Simulation summary

At the r2SCAN+rVV10 level, Zr on Mo's site in 2H-MoTe2 (P63/mmc) (remark: the spin is unsure) shows a no. of unpaired electrons for defect charge 0 of 2, a no. of unpaired electrons for defect charge -1 of 1, a no. of unpaired electrons for defect charge -2 of 0.0, a Zr local moment for q = 0 (PAW sphere) of 0.12 μB and a Zr local moment for q = -1 (PAW sphere) of 0.06 μB.

According to PBEsol at r2SCAN's lattice, F on O's site next to a vacancy of Si in α-quartz SiO2 (P3221) (charge 0, C1 symmetry, local vibrational mode: the highest of 2, mainly a stretch of O-O, in a phonon gap) (remark: its lab check passed, but had no case like this) has a mode frequency (harmonic) of 935 cm-1.

According to rev-vdW-DF2//r2SCAN+rVV10, the reaction SiH2Cl2(g) → SiHCl2* + H* (dissociative adsorption) at facing atoms of two dimer rows (bare Si and bare Si) on unpassivated, adsorbate-free Si(001) surface, 2×1 (periodic surface cell, 2.36 nm²) (remark: not checked against measurements) has an adsorption energy prior to reaction, negative for binding of -0.36 eV.

According to r2SCAN ΔSCF on r2SCAN+rVV10 geometries, an O atom (bonded to H and C; donating an H bond to O) of intact adsorbed acetylacetone (enol) on clean Cu(111) (adsorbate coverage of 1.14 per nm²) (remark: not checked against measurements) has a core-level O 1s binding-energy shift (relative to O bonded to H and C in gaseous Hacac, after adding the adsorbate-free surface's work function) of -0.89 eV, an initial-state part of the O 1s shift (relative to O bonded to H and C in gaseous Hacac, after adding the adsorbate-free surface's work function) of 1.54 eV and a final-state (screening) part of the O 1s shift (relative to O bonded to H and C in gaseous Hacac, after adding the adsorbate-free surface's work function) of -2.43 eV.

According to GGA-PBEsol, cleavage through a sheet of interstitial H in the (0001) plane of Co (P63/mmc) (9.56 H per nm² or 1 per 2 primitive cells of the plane, neutral cell, cut between atomic planes 1.98 Å apart) has a change in relaxed work of separation per H atom (bulk-to-surface segregation energy, negative if embrittling) of -0.59 eV and a change in relaxed work of separation ΔW_sep/W_sep,0 relative to the pure crystal of -17.9 %.

At the ωB97M-V//ωB97X-D3(BJ) level, the gas-phase dissociation ZrMeF2⁺ → ZrMeF + F⁺ (remark: not checked against measurements; a ground state's spin is unsure) shows a dissociation energy at 0 K of 17.15 eV.

According to LAK on r2SCAN geometries, a Ga atom (bonded to 4 O; 3.21 Å from the defect) at an O vacancy holding one H (charge -1; as H on metal; the missing O was bonded to 2 In and 1 Ga; nearest metals Zn at 1.5 Å, In at 1.9 Å, Zn at 2.1 Å, Zn at 2.6 Å and Ga at 3.0 Å) in amorphous InGaZnO4 (cooled at 270 K/ps) (remark: such values missed their lab check; a learned potential made the glass; metals trap two of the electrons, and in HSE06 such forms are almost never as stable as charge +1; includes a lasting rearrangement of the glass) has a ⁷¹Ga quadrupole coupling constant (C_Q) of 20.6 MHz.

According to rev-vdW-DF2, HCO adsorbed on Ir(111) with an F precoverage of 11.6 nm⁻² (cell cross-section 1.03 nm^2) has a net charge of the adsorbed species by Bader analysis of -0.02 e, a change in work function due to adsorption of -0.37 eV and a top harmonic vibrational frequency of the adsorbed species of 2937 cm-1.

According to HISS + one-dimensional multiphonon theory with HSE06 coupling, an interstitial Ir atom in wurtzite gallium nitride (P63mc) (net magnetization 1 μB (q = 0), 0 μB (q = -1)) (remark: other routes probably dominate; such values missed their lab check badly, and real capture can be far faster) has a σn (direct multiphonon, 300 K, q = 0) of 1e-17 cm².

At the B2GP-PLYP-D3(BJ)//ωB97X-D3(BJ) level, gaseous Ni(CO)2(N2) (name: dicarbonyl(dinitrogen)nickel) (remark: not checked against measurements; the double hybrid and the other functionals disagree; an electronic state is unsure) shows a vertical IE of 9.72 eV.

According to r2SCAN+rVV10, the reaction Hf(NMe2)2* + F* + Ga(NMe2)3(g) → Hf(NMe2)3* + GaF(NMe2)2(g) at a top Hf atom (originally bonded to already come out onto the surface, 6.3 Å from its site, and has 6 F) on fluorinated monoclinic HfO2(-111), with 18.3 F per nm² (in a rebuilt form of the surface, 1.31 nm² cell) (remark: not checked against measurements; the surface has many rebuilt forms, and lower ones may exist; the surface is metastable, as it has a lower form) has a reaction energy of ligand uptake of 0.39 eV.

At the GGA-PBEsol level, platinum dibismuthide (Pbca) (relaxed using the r2SCAN functional, a the shortest axis and c the longest) (remark: without dispersion, so weakly bound layers or chains may lie too far apart) shows a G/A (ballistic) across (001) of 0.209 ×10¹⁵ S/m², a G/A (ballistic) across (100) of 0.199 ×10¹⁵ S/m², a G/A (ballistic) across (010) of 0.205 ×10¹⁵ S/m², a G/A (ballistic) across (110) of 0.195 ×10¹⁵ S/m², a G/A (ballistic) across (101) of 0.203 ×10¹⁵ S/m² and a G/A (ballistic) across (011) of 0.210 ×10¹⁵ S/m².